{"compound": "LaHBr", "space_group": "R-3m", "method": "vdW-DF3-opt2", "energy of formation [eV/atom]": -1.30}
{"compound": "Cu3AgO4", "space_group": "R-3", "method": "DFT (r2SCAN)", "net moment [μB/atom]": 0.00}
{"compound": "BiPoCl", "space_group": "P3m1", "method": "r²SCAN+rVV10", "volume [Å³/atom]": 33.6}
{"compound": "CsReO4", "space_group": "I41/a", "method": "r²SCANh", "energy of formation [eV/atom]": -2.01, "expt.": "CsReO4 (Pnma): formation enthalpy -1076 kJ/mol (298 K)"}
{"compound": "Cs2NiAuO4", "space_group": "C2/m", "method": "r²SCAN+U", "energy of formation [eV/atom]": -1.10}
{"compound": "P8S19", "space_group": "R3", "method": "r²SCAN+D4", "calculated least direct gap [eV]": 1.91}
{"compound": "Ba2VO(PO4)2·H2O", "space_group": "Cm", "method": "r²SCAN+U", "calculated band gap [eV]": 2.60}
{"compound": "Al3Sc2Li", "space_group": "P-3m1", "method": "DFT (PBE)", "net moment [μB/atom]": 0.00}
{"compound": "AuZnF3", "space_group": "Pm-3m", "method": "DFT (PBE)", "volume [Å³/atom]": 13.6}
{"compound": "Gd2CaNa2O5", "space_group": "Cmcm", "method": "DFT (PBE)", "largest atomic moment [μB]": 6.79, "magnetisation [T]": 0.00, "lead of parallel spins over the best other order [meV per magnetic atom]": -7}
{"compound": "CuMnAsS", "space_group": "Cmcm", "method": "DFT (r2SCAN)", "net moment [μB/atom]": 0.00}
{"compound": "TiLiBO4", "space_group": "I-4", "method": "DFT (r2SCAN)", "energy of formation [eV/atom]": -2.81}